DFT results

Mo2C in Pbcn, B migration by the interstitial mechanism by RPBE on rescaled r2SCAN geometries (remark: not checked against measurements) → diffusion barrier along [001] without ZPE correction 2.14 eV, energy barrier for [001] diffusion with zero-point vibrational energy from r2SCAN 2.10 eV